{"formula": "diamond cubic Si", "sg": "Fd-3m", "case": "vacancy of Si next to interstitial O, in its lowest form at each charge", "xc": "hybrid DFT (HSE06)", "remark": "a charge isn't stable at this strain", "Ev-referenced 0/-1 charge-state transition energy at -2% biaxial strain in the (001) plane, most favourable orientation [eV]": 1.031}